cubic Nb3Sb2Te5(110) slab in I-43m, No. 217 | r2SCAN meta-GGA (remark: may be polar) | specific surface energy 0.85 J/m²
thortveitite-type indium digermanate(20-1) slab in C2/m, No. 12 | r2SCAN meta-GGA | specific surface energy 1.11 J/m²